Computed values

crystal, space group, case, functional, work function [eV]
W2MoSi4Ge2, C2, "(001) surface, 20.1 Å film", GGA-PBE, 4.38
NbP, I4₁md, "(110) facet, 4.7 Å thick film", HSE, 4.59